{"compound": "chalcopyrite zinc tin phosphide", "space_group": "#122", "system": "cobalt on the zinc site, with 12.5% cobalt", "method": "SOGGA", "remark": "doubtful: the moment doesn't fit the electron count, so bands are partly filled on this k-mesh", "total spin magnetic moment of the cell [μ_B]": 0.717, "maximum local spin moment [μ_B]": 0.414}
{"compound": "orthorhombic In5Al2PAs6", "space_group": "#44", "system": "neutral interstitial hydrogen atom, 28-atom simulation cell", "method": "HSE06 hybrid DFT", "remark": "doubtful", "total spin magnetic moment of the cell [μ_B]": 0.251, "maximum local spin moment [μ_B]": 0.041}